Crystal & Case & Functional & Remark & Result \\
\hline
O interstitial near the amorphous HfO2/amorphous InGaZn4O7 interface & in a-InGaZn4O7, 7.1 Å from interface 1, bonded to 1 In, 1 O and 1 Zn for q = 0, to 1 Ga, 1 In and 1 Zn for q = -2 & TASK & one site in one model; a metastable level in HSE06; the glass itself may hold the carrier; the defect moves or rebonds away from this site; the same calculation in HSE06 missed its lab check & E(0/-1) − E_V, with E_V of amorphous InGaZn4O7 0.79 eV \\
V_O with added N near the a-Al2O3/a-InGaZn4O7 interface & in the amorphous InGaZn4O7, 2.2 Å away from interface 1 & HISS & one site in one model; a metastable level in HSE06; the same calculation in HSE06 missed its lab check & E(+1/0) − E_V, with E_V of amorphous InGaZn4O7 1.13 eV \\